Computed values

PBEsol against the same mixture gives AgSbCl in P-3m1 (compare: mixture) a ΔE vs. competing-phase mixture (PBEsol) of 135 meV per atom.